SmMoO4Cl (space group C2/m), neutral O vacancy, under O-rich conditions, 4i site with fractional coordinates 0.46, 0, 0.21 by DFT-r2SCAN => defect formation enthalpy ΔH_f 5.32 eV
TaW3 (space group Fm-3m), isolated Sn impurity by DFT-r2SCAN (remark: it replaces W) => solution energy at the solubility limit 1.73 eV, solute misfit volume 4.6 Å³ per solute atom
ScTiSbO6 (space group P-31c), Cr on Sc's site by r2SCAN with HSE06 band edges => full width at half maximum of the emission band at 300 K for electron capture at charge +1 0.59 eV
Ca2Mg(PO4)2·2H2O (space group P-1), native O interstitial by r2SCAN with HSE06 band edges => number of unpaired spins in charge state +1 1, number of unpaired spins in charge state 0 0.00, number of unpaired spins in charge state -2 0.00
MgZnSe2 (1 1 0) surface (space group I-42d), MgZnSe2-terminated, with MgZnSe2 beneath, from the bulk band edges by r2SCAN+rVV10 => EA 3.68 eV
scheelite-type thorium germanate (1 1 0) surface, terminated by 2 O, with ThGe beneath, from the bulk band edges by DFT-r2SCAN => EA 2.30 eV
CoRu7 (space group P-6m2), dilute Se solute by DFT-r2SCAN (remark: it replaces Ru) => solution energy at the solubility limit 2.25 eV, solute misfit volume 2.7 Å³ per solute atom
Ruddlesden-Popper SrLa2Al2O7 (1 0 1) surface, terminated by a half-occupied layer of Sr, with O beneath, from the bulk band edges by DFT-r2SCAN => E_vac − E_VBM 3.84 eV
LaInO3 (lanthanum indate) (space group P63cm), (21-30) surface, terminated by In0.5O (out of LaInO3), with a half-occupied layer of O, LaIn0.5O (out of LaInO), a half-occupied layer of O and LaInO3 beneath and, on the other side, terminated by a half-occupied layer of O, with 0.5 In (out of LaInO), a half-occupied layer of O, LaIn0.5O2 (out of LaInO3) and LaInO3 beneath by DFT-r2SCAN => average surface energy 0.86 J/m2, occupied surface-state energy referenced to the valence band top 0.29 eV, average isotropic surface stress (positive = tensile) 0.5 N/m
Au3F8 (1 0 -1) surface (space group P21/c), F-terminated, with AuF2 beneath, from the bulk band edges by r2SCAN+rVV10 => E_vac − E_VBM 7.56 eV
trigonal yttrium oxysulphide, native O interstitial by r2SCAN with HSE06 band edges => full width at half maximum of the emission band at 300 K for electron capture at charge +1 0.54 eV
monoclinic zirconium dioxide, Si substitutional on Zr complexed with a native O interstitial by DFT-HSE06 (remark: the host may rearrange around Si_Zr–O_i(+2); shallow levels aren't counted) => most positive stable net charge 2 e
CuAu2F8 (0 1 1) surface (space group P21/c), F-terminated, with F, Au and F beneath by DFT-r2SCAN => occupied surface-state energy referenced to the valence band top 0.12 eV, direction-averaged surface stress (tensile positive) 0.2 N/m
Mg3HgSe4 (space group Pmn21), H at an interstitial site by r2SCAN+rVV10 with HSE06 band edges (remark: further charges may be stable) => (+1/-1) CTL above the VBM 2.02 eV, (+1/-1) CTL below the CBM 0.55 eV
NiRu2Ga3 (1 1 0) surface (space group Cmmm), terminated by a half-occupied layer of Ni, with Ga beneath by DFT-r2SCAN => surface formation energy 2.05 J/m2
CaRh0.25Sn0.75O3 (space group Pnma), chemically disordered alloy by DFT-r2SCAN => ΔE_f -2.33 eV/atom
C8H11NO7 (1 0 -1) surface (space group P-1), H-terminated, with H2O beneath, from the bulk band edges by r2SCAN+rVV10 => E_vac − E_VBM 5.35 eV
NiAs-type barium oxide (10-10) surface (space group P63/mmc), Ba-terminated, with 2 O beneath, from the bulk band edges by DFT-r2SCAN => EA -1.07 eV; vs measured: BaO (Fm-3m): electron affinity = 1 eV
Ca4AsPO (space group I4mm) by r2SCAN with HSE06 band edges => p-type Fermi-level pinning energy relative to the valence band maximum -0.15 eV, n-type doping limit below the CBM -0.28 eV
Ruddlesden-Popper Sr2SnO4 (space group I4/mmm), self-trapped electron by DFT-r2SCAN (remark: no self-trapped carrier was found) => polaron stabilization energy 0.00 eV
Ca4MgAu (1 0 0) surface (space group F-43m), terminated by a half-occupied layer of Ca, with Ca beneath by DFT-r2SCAN => surface formation energy 0.70 J/m2
CsTmZnTe3 (space group Cmcm), Ba substitutional on Cs, Δμ at the growth limit of lowest defect ΔH_f by r2SCAN+rVV10 with HSE06 band edges => energy of formation for net charge +1 with the electron chemical potential at the VBM -0.39 eV, energy of formation for net charge -1 with the electron chemical potential at the VBM 3.38 eV
GeSi2As3 (2 0 -1) surface (space group C2/m), As-terminated, with 2 As beneath, from the bulk band edges by r2SCAN+rVV10 => E_vac − E_VBM 5.00 eV
2H-tungsten diselenide, tungsten divacancy by DFT-HSE06 (remark: v_W–v_W(-3) may not be converged; shallow levels aren't counted) => lowest stable q -3 e
LaAuSe2 (1 1 0) surface (space group Pbcm), terminated by 2 Se, with LaSe beneath, from the bulk band edges by r2SCAN+rVV10 => EA 3.91 eV
wurtz-stannite Li2CdSnS4, S vacancy, Wyck. 2a, frac. coords. 0 0.68 0.63 by r2SCAN with HSE06 band edges (remark: further charges may be stable) => (+2/0) CTL above the VBM 1.11 eV, (+2/0) CTL below the CBM 1.95 eV
(H3O)2ZrF6 (space group C2/c), (11-2) surface, ending in F over H by r2SCAN+rVV10 => calculated surface band gap 7.11 eV
ZrW2O8 (space group P-3m1) by r2SCAN+rVV10 => area-normalized exfoliation energy 34.0 meV Å⁻², energy of exfoliation 95 meV per atom, ionisation energy of the monolayer 9.32 eV
SrCaSn (space group Pnma), interstitial Sr by r2SCAN with HSE06 band edges (remark: further charges may be stable) => (+2/+1) CTL above the VBM 0.64 eV, (+2/+1) CTL below the CBM 0.03 eV, (+1/0) CTL above the VBM 0.66 eV, (+1/0) CTL below the CBM 0.01 eV
A-type lanthana, Hf substitutional on La complexed with a Sr substitutional on La by DFT-r2SCAN => binding energy (energy cost of separating the pair) for (Hf_La–Sr_La)^{0} formed from Hf_La^{+1} + Sr_La^{-1} 0.24 eV
AgCd2AlS4 (space group I-42m), Cd on Al's site by DFT-HSE06 (remark: further charges may be stable) => (+1/0) CTL above the VBM 0.02 eV, (+1/0) CTL below the CBM 2.45 eV, (0/-1) CTL above the VBM 0.44 eV, (0/-1) CTL below the CBM 2.03 eV
Ti2VO5 (1 0 0) surface (space group C2/c), VO-terminated, with O beneath, from the bulk band edges by r2SCAN+U => EA 3.28 eV